Computed values

Cu2CdSiS4 in Pmn21
functional: r2SCAN meta-GGA
density: 4.30 g/cc
E_compound − E_competing phases: -17 meV atom⁻¹
cohesive energy Ec: 3.80 eV atom⁻¹
measured: density = 4.27 g/cm³ (orthorhombic, X-ray density)

CaZnBi2 in P4/nmm, #129
functional: r2SCAN meta-GGA
density: 7.83 g/cc
E_compound − E_competing phases: 47 meV atom⁻¹
cohesive energy Ec: 2.49 eV atom⁻¹
N(EF): 0.20 per eV per atom

ScMoSi in P-62m
functional: r2SCAN meta-GGA
density: 5.56 g/cc
E_compound − E_competing phases: 148 meV atom⁻¹
cohesive energy Ec: 5.29 eV atom⁻¹
N(EF): 0.57 per eV per atom

Mn4Co3Ni3Si2 in P-6m2
functional: r2SCAN meta-GGA
density: 7.21 g/cc
E_compound − E_competing phases: 78 meV atom⁻¹
cohesive energy Ec: 4.55 eV atom⁻¹
N(EF): 0.61 per eV per atom

Y2MgSe4 in Fd-3m, #227
functional: r2SCAN meta-GGA
density: 4.37 g/cc
E_compound − E_competing phases: 2 meV atom⁻¹
cohesive energy Ec: 4.85 eV atom⁻¹

AuGeTe in Pmn2_1, #31
functional: r2SCAN+rVV10
density: 8.60 g/cc
E_compound − E_competing phases: 38 meV atom⁻¹
cohesive energy Ec: 3.48 eV atom⁻¹
N(EF): 0.31 per eV per atom

Pt5ZnGe in P4/mmm, #123
functional: r2SCAN meta-GGA
density: 16.91 g/cc
E_compound − E_competing phases: 16 meV atom⁻¹
cohesive energy Ec: 5.20 eV atom⁻¹
N(EF): 0.61 per eV per atom

Rb2InGe4As7 in Cm
functional: r2SCAN meta-GGA
density: 4.54 g/cc
E_compound − E_competing phases: 38 meV atom⁻¹
cohesive energy Ec: 3.09 eV atom⁻¹
N(EF): 0.08 per eV per atom

Mg2Cu3Zn in R-3m, #166
functional: r2SCAN meta-GGA
density: 5.84 g/cc
E_compound − E_competing phases: -6 meV atom⁻¹
cohesive energy Ec: 2.94 eV atom⁻¹
N(EF): 0.36 per eV per atom

Tb4Ni3Rh in Pmm2, #25
functional: r2SCAN meta-GGA
density: 9.41 g/cc
E_compound − E_competing phases: 8 meV atom⁻¹
N(EF): 0.68 per eV per atom

Y2N in R-3m
functional: rev-vdW-DF2
density: 5.15 g/cc
E_compound − E_competing phases: 61 meV atom⁻¹
N(EF): 0.71 per eV per atom

Ag2AuF in R3m, #160
functional: r2SCAN meta-GGA
density: 11.60 g/cc
E_compound − E_competing phases: -4 meV atom⁻¹
cohesive energy Ec: 3.15 eV atom⁻¹
N(EF): 0.15 per eV per atom

Sr3As4 in Fdd2, #43
functional: r2SCAN+rVV10
density: 4.72 g/cc
E_compound − E_competing phases: -12 meV atom⁻¹
cohesive energy Ec: 3.74 eV atom⁻¹

NiTi2O2(PO4)2 in P2_1/c, #14
functional: r2SCAN+U
density: 3.63 g/cc
E_compound − E_competing phases: -21 meV atom⁻¹

Ti4CN in P2_1/c, #14
functional: r2SCAN meta-GGA
density: 4.74 g/cc
E_compound − E_competing phases: 0 meV atom⁻¹
cohesive energy Ec: 6.30 eV atom⁻¹
N(EF): 0.53 per eV per atom

Ba5YO6 in C2/m
functional: rev-vdW-DF2
density: 6.21 g/cc
E_compound − E_competing phases: 17 meV atom⁻¹
N(EF): 0.17 per eV per atom

AcSeBr in P2_1/c, #14
functional: r2SCAN+rVV10
density: 6.01 g/cc
E_compound − E_competing phases: 31 meV atom⁻¹
cohesive energy Ec: 5.03 eV atom⁻¹

ordered ScIn0.75Al0.25 in P4/mmm, #123
functional: DFT-LDA
density: 5.69 g/cc
E_compound − E_competing phases: 6 meV atom⁻¹
N(EF): 0.90 per eV per atom

Sc3MgRh4 in R-3m, #166
functional: r2SCAN meta-GGA
density: 7.38 g/cc
E_compound − E_competing phases: 0 meV atom⁻¹
cohesive energy Ec: 5.42 eV atom⁻¹
N(EF): 0.30 per eV per atom

Y2VO4(AsO4) in I-4m2, #119
functional: r2SCAN+U
density: 4.52 g/cc
E_compound − E_competing phases: 0 meV atom⁻¹

CaGd2Te4 in I-42d
functional: r2SCAN meta-GGA
density: 6.74 g/cc
E_compound − E_competing phases: 70 meV atom⁻¹
cohesive energy Ec: 4.41 eV atom⁻¹

Mg7Au2Sn in R-3m, #166
functional: r2SCAN meta-GGA
density: 5.48 g/cc
E_compound − E_competing phases: 157 meV atom⁻¹
cohesive energy Ec: 2.46 eV atom⁻¹
N(EF): 0.28 per eV per atom

PbTaS2 in P-6m2
functional: r2SCAN meta-GGA
density: 9.00 g/cc
E_compound − E_competing phases: 69 meV atom⁻¹
cohesive energy Ec: 5.08 eV atom⁻¹
N(EF): 0.27 per eV per atom

YCoSn in Pnma, #62, NM calculation
functional: r2SCAN meta-GGA
density: 7.35 g/cc
cohesive energy Ec: 4.46 eV atom⁻¹
N(EF): 0.623 per eV per atom